Computed values

Al<sub>3</sub>Sc film grown by thermal ALD from successive ScI<sub>3</sub>, Al(CH<sub>3</sub>)<sub>2</sub>Cl and H<sub>2</sub> exposures, in that order, on Al/Sc-terminated Al<sub>3</sub>Sc(111), doses: 10 Pa for 2 s then 100 Pa for 10 s then 100 Pa for 10 s, with 5 s purges
functional: a mean-field microkinetic model on r2SCAN+rVV10//rev-vdW-DF2 (worse than guessing on published processes)
remark: this model missed its lab check; saturation is unsure, as dense layers rebuild the surface; no growth of Al3Sc, with solid C favoured; that may be false, as this functional puts deposition too far uphill; not yet steady
net Al atom uptake per ALD cycle at 200 °C: 0.13 atoms/nm²
net Sc atom uptake per ALD cycle at 200 °C: 0.018 atoms/nm²

gas-phase ion-pair dissociation e⁻ + AlCl2(OH) → AlCl(OH)⁺ + Cl⁻ + e⁻
functional: B2GP-PLYP-D3(BJ)//ωB97X-D3(BJ)
remark: not checked against measurements
0 K thermochemical limit for the reaction: 8.98 eV